Calculated properties

Within LAK, Mo2VSi6 (C222) (on the lattice of Ti2VSi6) is found to have a density of states within about 0.2 eV of the Fermi level of 0.293 states/eV per atom.
Within r²SCAN+SOC, InTiZr4 (P4/mmm, no. 123) is found to have a density of states within about 0.2 eV of the Fermi level of 1.149 states/eV per atom.
InIr4Y (F-43m, no. 216) was studied in HSE06, where its density of states within about 0.2 eV of the Fermi level equals 0.725 states/eV per atom.
BaAl2Si2 (I4/mmm) was studied in HSE06, where its density of states within about 0.2 eV of the Fermi level equals 0.204 states/eV per atom.
CuV3 (Cmmm, no. 65) (at 5 GPa) was studied in rSCAN, where its density of states within about 0.2 eV of the Fermi level equals 0.859 states/eV per atom and its mean Fermi velocity equals 3.486 10⁵ m/s.
Within PBEsol, AgInSe2 (R-3m) (+0.75% biaxial strain in the (11-20) plane) is found to have a density of states within about 0.2 eV of the Fermi level of 0.376 states/eV per atom, a mean Fermi velocity of 4.605 10⁵ m/s, an energy relative to the unstrained cell of 0.756 meV/atom and a mean in-plane stress, positive in tension of 0.751 GPa.
Within r²SCAN+D3(BJ), Ga2H2IBr3 (P3m1, no. 156) is found to have a density of states within about 0.2 eV of the Fermi level of 0.300 states/eV per atom.
Within r2SCAN, RuNi2Cu (P-6m2) (-1.5% uniaxial strain along [1-100]) is found to have a density of states within about 0.2 eV of the Fermi level of 1.002 states/eV per atom, a mean Fermi velocity of 3.421 10⁵ m/s, a Drude plasma energy (mean over directions) of 6.160 eV, a resistivity times mean free path, ρλ (mean over directions) of 6.435 10⁻¹⁶ Ω m², an energy relative to the unstrained cell of 1.925 meV/atom and a uniaxial stress, positive in tension of -3.714 GPa.
Ag7Ir (Fm-3m, no. 225) (+1.5% biaxial strain in the (001) plane) was studied in r2SCAN, where its density of states within about 0.2 eV of the Fermi level equals 0.358 states/eV per atom, its energy relative to the unstrained cell equals 2.170 meV/atom and its mean in-plane stress, positive in tension equals 1.273 GPa.
Co2CaO6 (P-31m, no. 162) (on the lattice of CaIr2O6) was studied in PBEsol+SOC, where its density of states within about 0.2 eV of the Fermi level equals 0.561 states/eV per atom, its largest spin moment on one atom equals 1.151 μB and its largest orbital moment on one atom, in size equals 0.028 μB.
AgYP (P-6m2, no. 187) was studied in optPBE-vdW, where its density of states within about 0.2 eV of the Fermi level equals 0.562 states/eV per atom, its mean Fermi velocity equals 4.163 10⁵ m/s, its Drude plasma energy (mean over directions) equals 3.798 eV, its Drude plasma energy (in the basal plane) equals 3.822 eV, its Drude plasma energy (along c) equals 3.750 eV and its resistivity times mean free path, ρλ (mean over directions) equals 15.31 10⁻¹⁶ Ω m².
Within HSE06, Pt4AgTiCu4 (Pmmm) (at 20 GPa) is found to have a density of states within about 0.2 eV of the Fermi level of 0.301 states/eV per atom.